Computed values

| crystal | space group | case | theory | lattice strain Δd/d0 of the (001) planes [%] |
|---|---|---|---|---|
| Cu2AlGaS4 | I-4 | -1% biaxial strain in the (001) plane | PBE | 1.151 |
| rutile titania | P42/mnm | +0.75% isotropic strain within the (001) plane | PBE | -0.443 |
| Cd3SeTe2 | I-4m2 | +1.6% isotropic strain within the (001) plane | PBEsol | -2.303 |
| La3Ni2B2N3 | I4/mmm | -1.2% isotropic strain within the (001) plane | r2SCAN | 1.148 |
| MgLa2O4 | I4/mmm | +1.6% isotropic strain within the (001) plane | r2SCAN | -1.127 |
| Hf3ZrO8 | P-4m2 | -1% biaxial strain in the (001) plane | PBE | 0.450 |
| W3MoO12 | P4 | -1.5% isotropic strain within the (001) plane | PBEsol | 0.521 |
| LaFe2P2 | I4/mmm | -1.6% isotropic strain within the (001) plane | PBE | 2.250 |
| Sc2TaVO8 | I-4 | +3% biaxial strain in the (001) plane | r2SCAN | -2.075 |
| CsRbClI | P4mm | -2.4% biaxial strain in the (001) plane | PBEsol | 2.246 |
| HfZr2GeO8 | I-4 | -0.5% isotropic strain within the (001) plane | PBEsol | 0.347 |
| Cu2SiO4 | I41/amd | +2.4% isotropic strain within the (001) plane | PBE | -7.524 |
| MnCuCd2 | P4/mmm | +1.2% isotropic strain within the (001) plane | PBE | -2.035 |
| GeSiN2O | Cm | -2.4% isotropic strain within the (001) plane | PBEsol | 1.258 |
| Mg2SnSiN4 | I-4 | +2% isotropic strain within the (001) plane | PBEsol | -2.940 |
| Fe2CoPd | P4/mmm | -1.5% isotropic strain within the (001) plane | PBE | 1.922 |
| ZrTi3NbN5 | I4mm | +1.5% isotropic strain within the (001) plane | PBE | -0.643 |
| Na3VO4 (trisodium vanadate) | I-42m | +1.6% isotropic strain within the (001) plane | PBEsol | -2.169 |
| TiCoCu2 | P4mm | +1% isotropic strain within the (001) plane | PBEsol | -0.799 |
| AgLi3H8N4 | I-4 | +1.5% isotropic strain within the (001) plane | PBEsol | -0.885 |
| chalcopyrite CuInSe2 | I-42d | +0.75% biaxial strain in the (001) plane | PBEsol | -1.015 |
| Hf2TiCN2 | I4mm | +1% isotropic strain within the (001) plane | PBEsol | -0.390 |
| L10 NiZn | P4/mmm | +2% biaxial strain in the (001) plane | PBE | -3.288 |
| Pb2ZrTiO6 (lead zirconate titanate 50/50) | I4/m | +2.4% isotropic strain within the (001) plane | PBEsol | -1.677 |
| TaO2F (tantalum dioxide fluoride) | P42/mmc | +3% isotropic strain within the (001) plane | PBE | -0.316 |
| Sr2TiNbO6 | P4/mmm | +3% biaxial strain in the (001) plane | r2SCAN | -1.477 |
| Tl2MnGeTe4 | I-42m | +1.2% isotropic strain within the (001) plane | PBEsol | -0.875 |
| β-elemental tin | I41/amd | +2% isotropic strain within the (001) plane | PBEsol | -1.265 |
| tetragonal perovskite lead titanium oxide | - | +0.5% isotropic strain within the (001) plane | PBE | -1.074 |
| Zr2TiMoN4 | I-4m2 | +2% isotropic strain within the (001) plane | r2SCAN | -0.815 |
| GeSi9 | I-4 | -1.6% isotropic strain within the (001) plane | PBEsol | 1.250 |
| SrCaMoWO8 | I-4 | +1% isotropic strain within the (001) plane | PBE | -0.827 |